Calculated properties

At the DFT-r2SCAN level, BaErCuS3 (space group Cmcm, #63) shows an energy separation between the two highest valence bands of 0.05 eV.